First-principles data

At the r²SCAN level, the (001) surface of HfAuIn in Cmcm (5.1 Å film) shows a work function of 3.94 eV.
According to vdW-DF3-opt1, MgCdSSe(110) surface in P4/mmm, tetragonal (16.3-Å-thick slab) (remark: doubtful) has a work function of 5.09 eV.
According to r²SCAN, a (0001) slab of CaIrO$_{3}$ (calcium iridate) in R-3, rhombohedral (4.8-Å-thick slab) (remark: doubtful) has a work function of 1.70 eV.
At the r²SCAN level, the (100) surface of Cs2RbNbOF5 in I4mm (9.9 Å film) shows a work function of 1.71 eV.